First-principles data

LiYSn<sub>2</sub> (I4/mmm, no. 139) / MS-PBEl (remark: doubtful: it includes the strain energy of another functional's geometry) / ΔH<sub>f</sub>: -0.56 eV/atom
LiO (lithium peroxide) (P4<sub>2</sub>/mmc, no. 131) / HSE06 (remark: doubtful: it includes the strain energy of another functional's geometry) / ΔH<sub>f</sub>: -0.96 eV/atom [measured: Li2O2 (P63/mmc): formation enthalpy = -151.2 kcal/mol (298 K)]
W<sub>2</sub>Mo<sub>2</sub>Te<sub>5</sub>Se<sub>3</sub> (Pm, no. 6) / optB88-vdW / ΔH<sub>f</sub>: -0.29 eV/atom
In2PAs (P21/m) / PBEsol / ΔH<sub>f</sub>: -0.07 eV/atom
Ti5WC3 (P3m1) / r²SCAN+SOC / ΔH<sub>f</sub>: -0.67 eV/atom
CdHgSeTe (P-6m2, no. 187) / r²SCAN+rVV10 / ΔH<sub>f</sub>: -0.27 eV/atom
Ti<sub>2</sub>MoAl (Fm-3m, no. 225) / LDA / ΔH<sub>f</sub>: -0.33 eV/atom
SnTiSSe3 (P3m1) / rVV10 / ΔH<sub>f</sub>: -0.71 eV/atom
LaScV2O8 (I-4m2) / PBEsol / ΔH<sub>f</sub>: -2.98 eV/atom
LaNi<sub>4</sub>Zn<sub>2</sub> (I4/mmm, no. 139) / HSE06 (remark: doubtful: it includes the strain energy of another functional's geometry) / ΔH<sub>f</sub>: -0.21 eV/atom
Mo7Al (Cmmm) / HSE06 / ΔH<sub>f</sub>: 0.00 eV/atom
Al2Te3 (I41md) / WC / ΔH<sub>f</sub>: -0.37 eV/atom [measured: Al2Te3 (phase not stated): formation enthalpy = -78 kcal/mol (298 K, combustion microbomb calorimetry)]
Zn<sub>4</sub>As<sub>2</sub>IBr (I-4, no. 82) / r²SCAN+D3(BJ) / ΔH<sub>f</sub>: -0.51 eV/atom
HgN<sub>2</sub> (C2/m, no. 12) / rev-vdW-DF2 / ΔH<sub>f</sub>: 0.03 eV/atom
InGa<sub>5</sub>As<sub>5</sub>Sb (P3m1, no. 156) / PET-OMat-S (machine-learned potential) / ΔH<sub>f</sub>: -0.25 eV/atom
Ba<sub>4</sub>Ga<sub>3</sub>Si<sub>5</sub> (P3m1, no. 156) / HSE06 / ΔH<sub>f</sub>: -0.46 eV/atom
FrLiHgTeSe (C222<sub>1</sub>, no. 20) / r2SCAN / ΔH<sub>f</sub>: -0.96 eV/atom
Pb5SSe3Te (I4mm) / LDA / ΔH<sub>f</sub>: -0.50 eV/atom
InGa2Al2As5 (I-4m2) / r2SCAN / ΔH<sub>f</sub>: -0.50 eV/atom
BaMg<sub>2</sub>Ag<sub>4</sub> (I4/mmm, no. 139) / HSE06 / ΔH<sub>f</sub>: -0.22 eV/atom
TaW3Mo2 (Cmm2) / r²SCAN+SOC / ΔH<sub>f</sub>: -0.04 eV/atom
Rh<sub>5</sub>Ge<sub>3</sub> (Cmmm, no. 65) / optB88-vdW (remark: doubtful: it includes the strain energy of another functional's geometry) / ΔH<sub>f</sub>: -0.28 eV/atom
α-ThSi2-type LaSi2 (I41/amd) / GAM (remark: doubtful: it relaxed to a cell whose proportions differ from the given one's by over 8%) / ΔH<sub>f</sub>: -0.49 eV/atom [measured: formation enthalpy = -44.4 kcal/mol, or -0.642 eV/atom (298 K)]
InSnSb<sub>2</sub> (Cmmm, no. 65) / r2SCAN / ΔH<sub>f</sub>: 0.03 eV/atom
HgAs4Sb4S (R3m) / LDA (remark: doubtful: it includes the strain energy of another functional's geometry) / ΔH<sub>f</sub>: 0.14 eV/atom
Ga<sub>5</sub>NP<sub>4</sub> (I-4, no. 82) / SCAN (remark: doubtful: it includes the strain energy of another functional's geometry) / ΔH<sub>f</sub>: -0.41 eV/atom
InGaTe<sub>2</sub> (P3m1, no. 156) / revTPSS (remark: doubtful: it includes the strain energy of another functional's geometry) / ΔH<sub>f</sub>: -0.28 eV/atom
Na<sub>5</sub>CuSbAs (R3m, no. 160) / PBEsol / ΔH<sub>f</sub>: -0.33 eV/atom
KNaZn<sub>2</sub>As<sub>2</sub> (P-3m1, no. 164) / r²SCAN+D3(BJ) (remark: doubtful: it includes the strain energy of another functional's geometry) / ΔH<sub>f</sub>: -0.57 eV/atom
Cu<sub>2</sub>Al<sub>2</sub>Se<sub>3</sub>Te (C2, no. 5) / SCAN (remark: doubtful: it includes the strain energy of another functional's geometry) / ΔH<sub>f</sub>: -0.62 eV/atom
AgScSO5 (C2/c) / r2SCAN / ΔH<sub>f</sub>: -1.97 eV/atom
Ag<sub>3</sub>VSSe<sub>3</sub> (R3m, no. 160) / LDA / ΔH<sub>f</sub>: -0.25 eV/atom